We ran DFT (r2SCAN) on tungsten at the symmetric [001] tilt boundary Σ13 (510) of bcc molybdenum (areal solute density 1.32 atoms/nm²) (remark: this method missed its lab check; the solute's site lies off the boundary plane) and found that its segregation energy from its most stable site in bulk Mo (negative if bound) (most stable site) is 0.03 eV.